Calculated properties

compound  system  functional  remark  indium-115 quadrupolar coupling C_Q [MHz]  η_Q
amorphous InGaZnO4 of low density (5.24 g/cm³)  In atom (bonded to 6 O; 3.39 Å from the defect) at an O vacancy holding one H (charge -1; as H on metal; the missing O was bonded to 2 Ga and 1 Zn; nearest metals Ga at 1.4 Å, Ga at 1.4 Å, Zn at 1.9 Å, Ga at 3.8 Å and In at 3.8 Å)  r2SCAN meta-GGA  such values missed their lab check, which had only other elements; a learned potential made the glass; metals trap two of the electrons, and in HSE06 such forms are almost never as stable as charge +1  -128  0.87